Calculated properties

[DD-r2SCAN] β-Si3N4 (P6_3/m), complex of the oxygen interstitial and hafnium at the silicon position, spin-polarized, total moment 1 μB at charge state -1 and 0 μB at charge state -2, not the lowest-energy structure but a metastable one at charge state -1 (remark: one charge is never the lowest (negative U); from an extrapolated curve; such barriers missed their lab check, and real ones can be far lower): classical capture barrier from the configuration-coordinate curves (hole capture at charge -2) = 0.83 eV
[r2SCAN on r2SCAN+rVV10 geometries] unpassivated Si(111) surface in the 2×2 adatom–rest-atom structure, C atom (in C5H7O2; bonded to H and 2 C) of reacted acetylacetone (enol) (split into C5H7O2 (on Si) and H (on Si)), coverage 0.65 × 10¹⁴ cm⁻² (remark: the real surface's full reconstruction is left out; other products may be lower): Bader charge of C (ground state) = 0.12 e
[r2SCAN+rVV10] Ta2O5 in non-crystalline form, reaction Ta-O + H2S → Ta-SH + H-O of one molecule with one Ta-O bond, Ta–O site (1.94 Å, chosen for a low product energy), transition state: attacked Ta bonded to 6 O, leaving O to 2 Ta, angle 133° relative to the bond (remark: a learned potential made the glass; other bonds change too; the attacked bond doesn't fully break; a higher saddle may lie on the way): imaginary wavenumber with the rest of the glass held still = 1621 cm-1, distance from the attacked Ta to the leaving O = 2.01 Å, distance from the attacked Ta to the molecule's S = 3.00 Å, distance from the molecule's S to the transferred H = 1.77 Å, distance from the leaving O to the transferred H = 1.42 Å
[rev-vdW-DF2] N2H4* → 2 NH2* on PF3-precovered Rh(111) (3.0 PF3/nm²), 1.01 nm² surface supercell (remark: not checked against measurements): reaction energy (each species adsorbed separately) = -1.16 eV
[RPBE//rev-vdW-DF2] reaction Al(dmap)Cl2* → Al(dmap)Cl* + Cl* on Al-terminated NiAl(100), dmap: 1-dimethylamino-2-propoxide (remark: this method puts whole depositions too far uphill): reaction energy (each species adsorbed separately) = -0.26 eV
[r2SCAN meta-GGA] BAs (F-43m), uniaxial tension along [111] superimposed on a constant hydrostatic pressure of 4 GPa, other stress components relaxed, stress and strain relative to the hydrostatic state (remark: not checked against measurements): ideal tensile strength (first peak of the true stress) = 32.7 GPa, engineering tensile strain at the peak stress = 15 %
[RPBE] Ca solute at the Σ9(114)[1-10] STGB in bcc Mo, 0.84 nm² per solute atom (remark: only its sign in r2SCAN was checked against measurements): Rice-Wang change in the work of separation per solute atom (negative if embrittling) (solute at its most stable site on either fracture surface) = -1.80 eV
[r2SCAN+rVV10] SiF4 adsorbed on germanium (100)-(2×1) with one OH and one H on every dimer, the OH groups lined up on the same side of the row, molecularly adsorbed at 0.78 per nm²: deformation energy of the surface = 0.24 eV, deformation energy of the adsorbate = 1.41 eV, interaction energy of the deformed adsorbate and surface = -2.34 eV, nonlocal dispersion term of the adsorption energy = -0.25 eV, zero-point energy change on adsorption = 0.02 eV, highest harmonic wavenumber of the adsorbate = 963 cm-1
[r2SCAN ΔSCF on r2SCAN+rVV10 geometries] α-cristobalite SiO2 (101) with silanol number α_OH = 4.9 nm⁻² (single silanols), C atom (in C12H15HfO; bonded to H, 2 C and Hf; one of 8 alike) of the adsorbed product of the step O-Hf(MeCp)2(OMe)* + H2O → O-Hf(MeCp)2(OH)* + MeOH (earlier: Hf(MeCp)2Me(OMe) binds at O-H and loses Me as CH4), coverage 0.61 × 10¹⁴ cm⁻² (remark: not checked against measurements; the product may have lower forms): core-level C 1s binding-energy shift (relative to C bonded to H, 2 C and Hf in gaseous Hf(MeCp)2Me(OMe), a mean over 4 such atoms) = 0.46 eV, initial-state part of the C 1s shift (relative to C bonded to H, 2 C and Hf in gaseous Hf(MeCp)2Me(OMe), a mean over 4 such atoms) = 0.98 eV, final-state (screening) part of the C 1s shift (relative to C bonded to H, 2 C and Hf in gaseous Hf(MeCp)2Me(OMe), a mean over 4 such atoms) = -0.52 eV
[a mean-field microkinetic model on optB88-vdW//rev-vdW-DF2 (worse than guessing on published processes)] thermal ALD of Ru on Ru(10-15) using Ru(chd)(CO)3 and N2H4, doses: 10 Pa for 2 s then 100 Pa for 10 s, with 5 s purges, chd: 1,3-cyclohexadiene (remark: this model missed its lab check; every site acts as a step edge in the model; the precursor already loosens a ligand as it lands; the model has no sink for the precursor's carbon, so any that stays limits growth; no growth of Ru; that may be false, as this functional puts deposition too far uphill): net Ru growth per cycle (100 °C) = 0.015 atoms/nm²
[RPBE//r2SCAN+rVV10] hydroxylated α-Al2O3(0001), with 15.3 bridging OH per nm², reaction O-H* + Al2Me6 → O-Al2Me5* + CH4 (first ligand exchange), 1.37 nm² cell (remark: not checked against measurements; a bond of the adsorbed molecule has already changed; that state lies past the path's highest saddle): adsorption energy before reaction (negative if bound) = 0.18 eV
[optB88-vdW//rev-vdW-DF2] reaction Ir(C2H4)2(Cp)* → Ir(cyclo[CCHCHCHCH])(C2H4)2* + H* on Ir(211) precovered with 7.7 NH per nm², 1.82 nm² surface supercell (remark: the same calculation in rev-vdW-DF2 missed its lab check on clean surfaces' barriers; an adsorbate's ring lies on the surface, and has nearly left its metal): activation barrier from the adsorbed reactant = 0.39 eV